According to r²SCAN+rVV10//rev-vdW-DF2, adsorbed MoI4 + adsorbed H → adsorbed MoI3 + adsorbed HI on Si-terminated Mo3Si(110) (remark: the same calculation in rev-vdW-DF2 missed its lab check; the barrier may be too low, as DFT didn't follow the whole path) has an E_act vs. separately adsorbed reactants of 1.67 eV.